DFT results

Calculations on the reaction Hf(NMe2)4 → Hf(NMe2)3* + NMe2* (Hf(NMe2)4 = tetrakis(dimethylamido)hafnium) on OH-terminated amorphous Ta2O5 (4.7 OH nm⁻²) (in-plane cell area 1.27 nm², pressure of the gas 10 Pa) with transition-state theory on HSE06-D3(BJ)//r²SCAN+rVV10 (remark: r2SCAN+rVV10 missed its lab check on sticking probabilities; crowded by its periodic images; one patch of a glass that a learned potential made; the slab has a lower form; with estimated vibrations) yield a log10 of the rate constant from the adsorbed state in s⁻¹ at 250 °C of 9.1.
With optB88-vdW//rev-vdW-DF2, we obtain for the reaction CH3O* → CH3* + O* on Mo(110) (remark: the same calculation in rev-vdW-DF2 missed its lab check; a stray imaginary mode, so a lower structure may lie near) an activation energy (E_a) relative to the adsorbed reactant state of 1.19 eV.
With r²SCAN, we obtain for an O atom (bonded to 3 In and 1 Zn; 3.38 Å from the defect) at an O vacancy holding two H (charge +2; as one H on metal and a hydroxyl; the missing O was bonded to 1 In and 3 Zn; nearest metals Zn at 1.8 Å, In at 2.0 Å, Zn at 2.4 Å, Zn at 2.4 Å and In at 3.6 Å) in amorphous oxide with a metal composition of In:Ga:Zn = 5:1:6 (remark: such values missed their lab check; a learned potential made the glass; includes a lasting rearrangement of the glass) a ¹⁷O quadrupolar coupling constant C_Q of 2.56 MHz and a quadrupolar asymmetry of 0.85.
With scalar-relativistic r²SCAN, we obtain for the Br + Hg system (two neutral atoms in free space) (lowest-energy state found, separate α and β spatial orbitals) a twice the total spin projection (2S_z) at 0.35 Å of 1, a twice the total spin projection (2S_z) at 0.4 Å of 3, a twice the total spin projection (2S_z) at 0.45 Å of 1, a twice the total spin projection (2S_z) at 0.5 Å of 1, a twice the total spin projection (2S_z) at 0.6 Å of 1 and a twice the total spin projection (2S_z) at 0.7 Å of 1.